First-principles data

Calculations on VNi (Cmmm) with DFT (PBEsol) yield a density ρ of 7.858 g/cm³, a mean nearest-neighbour distance of 2.447 Å, an a of 5.964 Å, a unit cell dimension b of 6.262 Å, a length of lattice vector c of 2.481 Å and an average distance from the Ni site to its 13 nearest neighbors of 2.609 Å.
Calculations on InAl4Sb5 (R3m) with DFT (r2SCAN) yield a density ρ of 4.520 g/cm³, a mean nearest-neighbour distance of 2.685 Å, an a of 4.420 Å, a length of lattice vector c of 54.18 Å and an average distance from the Sb site to its 4 nearest neighbors of 2.708 Å.
Calculations on Zn3InGaS6 (R3m) with DFT (r2SCAN) yield a density ρ of 4.209 g/cm³, a mean nearest-neighbour distance of 2.342 Å, an a of 3.821 Å, a length of lattice vector c of 53.63 Å and a mean distance between the S site and its first-shell neighbors of 2.455 Å.
With hybrid DFT (HSE06), we obtain for CuAlW2O8 (C2/c) a density ρ of 7.672 g/cm³, a mean nearest-neighbour distance of 1.852 Å, an a of 9.152 Å, a unit cell dimension b of 11.35 Å, a length of lattice vector c of 4.884 Å and a β (conventional cell) of 90.52 degrees.
With DFT (r2SCAN), we obtain for BaAu2Si (Pmmn) a density ρ of 9.211 g/cm³, a mean nearest-neighbour distance of 2.732 Å, an a of 4.552 Å, a unit cell dimension b of 6.991 Å, a length of lattice vector c of 6.336 Å and an average distance from the Au site to its 6 nearest neighbors of 2.775 Å.
Calculations on Al5NP3Sb (Cm) with DFT (r2SCAN) yield a density ρ of 3.110 g/cm³, a mean nearest-neighbour distance of 2.218 Å, an a of 19.92 Å, a unit cell dimension b of 3.792 Å, a length of lattice vector c of 5.331 Å and a β (conventional cell) of 105.4 degrees.
Calculations on Na2SO4 (I-42m) with DFT (r2SCAN) yield a density ρ of 2.118 g/cm³, a mean nearest-neighbour distance of 1.714 Å, an a of 5.398 Å, a length of lattice vector c of 7.642 Å and an average distance from the S site to its 4 nearest neighbors of 1.483 Å. In the lab, Na2SO4 (thenardite, Fddd) shows a density of 2.67 g/cm³.
With DFT (r2SCAN), we obtain for VRuP (F-43m) a density ρ of 6.877 g/cm³, a mean nearest-neighbour distance of 2.430 Å, an a of 5.612 Å and an average distance from the P site to its 4 nearest neighbors of 2.430 Å.
With DFT (r2SCAN), we obtain for Ag2CuIn (F-43m) a density ρ of 9.648 g/cm³, a mean nearest-neighbour distance of 2.803 Å, an a of 6.474 Å and an average distance from the Cu site to its 10 nearest neighbors of 2.890 Å.
Calculations on MgSn2Zn2O5 (R3m) with DFT (r2SCAN) yield a density ρ of 5.494 g/cm³, a mean nearest-neighbour distance of 2.029 Å, an a of 3.277 Å, a length of lattice vector c of 46.06 Å and an average distance from the Sn site to its 4 nearest neighbors of 2.346 Å.
With DFT (r2SCAN), we obtain for W2N (Pmmn) a density ρ of 17.50 g/cm³, a mean nearest-neighbour distance of 2.134 Å, an a of 2.876 Å, a unit cell dimension b of 4.184 Å, a length of lattice vector c of 6.019 Å and a mean W–neighbor distance (2 nearest neighbors) of 2.142 Å. As measured, W2N (cubic, Fm-3m) has a density of 17.8 g/cm³ (298 K).
Calculations on TaNbV4 (F-43m) with DFT (r2SCAN) yield a density ρ of 8.813 g/cm³, a mean nearest-neighbour distance of 2.659 Å, an a of 7.114 Å and an average distance from the Ta site to its 16 nearest neighbors of 2.982 Å.
With DFT (r2SCAN), we obtain for Sn2Sb2Te4Se (Cm) a density ρ of 5.982 g/cm³, a mean nearest-neighbour distance of 2.927 Å, an a of 13.91 Å, a unit cell dimension b of 6.138 Å, a length of lattice vector c of 9.817 Å and a β (conventional cell) of 134.8 degrees.
With DFT (r2SCAN), we obtain for MgAgPdAu (Pmmm) a density ρ of 11.04 g/cm³, a mean nearest-neighbour distance of 2.831 Å, an a of 3.942 Å, a unit cell dimension b of 4.064 Å, a length of lattice vector c of 4.088 Å and an average distance from the Ag site to its 12 nearest neighbors of 2.851 Å.
Calculations on Al2SeS (Cm) with r2SCAN+D3(BJ) yield a density ρ of 2.826 g/cm³, a mean nearest-neighbour distance of 2.353 Å, an a of 10.06 Å, a unit cell dimension b of 3.668 Å, a β (conventional cell) of 106.5 degrees and an average distance from the Al site to its 4 nearest neighbors of 2.432 Å.
With DFT (r2SCAN), we obtain for MgGaInSe2Te2 (C2) a density ρ of 4.815 g/cm³, a mean nearest-neighbour distance of 2.548 Å, an a of 8.430 Å, a unit cell dimension b of 11.78 Å, a length of lattice vector c of 5.958 Å and a β (conventional cell) of 133.5 degrees.